DFT results

DD-PBE0 on HSE06 geometries predicts that Be$_\text{C}$ in 4H-SiC (4H polytype, charge -1, spin 1/2, on the quasi-cubic site of C, about Cs symmetry, nucleus: Be with 4 Si at 1.97 to 2.02 Å, part of the defect and with the most spin) has an A$_{iso}$(⁹Be) of -5.93 MHz, a ⁹Be anisotropic hyperfine parameter b (A∥ = a + 2b) of -5.41 MHz, an e²qQ/h (⁹Be) of 1.30 MHz and a local spin population from Voronoi analysis of 0.307 electrons.

DFT-HSE06 gives a Be$_\text{B}$-Be$_\text{B}$ pair in hexagonal BN (at the measured lattice, charge +1, spin 3/2, about C1 symmetry, nucleus: Be with 4 N at 1.62 to 1.95 Å, part of the defect, 1.62 Å from the atom with the most spin) an A$_{iso}$(⁹Be) of 4.08 MHz, a ⁹Be anisotropic hyperfine parameter b (A∥ = a + 2b) of 0.26 MHz, an e²qQ/h (⁹Be) of 0.84 MHz, a quadrupole asymmetry parameter of 0.66, a local spin population from Voronoi analysis of 0.000 electrons and a net s-electron spin within the atom's projector augmented-wave sphere of -0.009 electrons.

DD-PBE0 on HSE06 geometries gives Be$_\text{Al}$ in sapphire (Al$_{2}$O$_{3}$) (charge 0, spin 1/2, about C1 symmetry, nucleus: Be with 3 O at 1.59 to 1.61 Å, part of the defect, 2.74 Å from the atom with the most spin) an A$_{iso}$(⁹Be) of 0.38 MHz, a ⁹Be anisotropic hyperfine parameter b (A∥ = a + 2b) of -0.46 MHz, an e²qQ/h (⁹Be) of 1.98 MHz and a local spin population from Voronoi analysis of -0.001 electrons.